Computed values

- B2 RuAl: DFT (PBEsol) bulk modulus 219 GPa [experiment: bulk modulus 208 GPa]
- CsKAgSbCl6 in P42/mmc: PET-OMat-S (machine-learned potential) bulk modulus 21 GPa
- CrMoC₂ in R3̄m, rhombohedral: SevenNet-0 (machine-learned potential) bulk modulus 251 GPa
- ScNiBi in F4̄3m, cubic, cell parameters taken from YNiBi: MACE-MPA-0 (machine-learned potential) bulk modulus 57 GPa
- NaLiTa2O6 in Fm-3m: MACE-MPA-0+D3(BJ) (machine-learned potential) bulk modulus 194 GPa
- WO3 in Pm-3m: DFT (PBE) bulk modulus 233 GPa [experiment: WO3 (P21/c): bulk modulus 27 GPa]
- ZrO2 in P42/nmc: PET-OMat-S (machine-learned potential) bulk modulus 169 GPa [experiment: ZrO2 (phase not stated): bulk modulus 212 GPa]
- Pt₃Co₂Ni in Cmmm, orthorhombic: EAM (force field) bulk modulus 228 GPa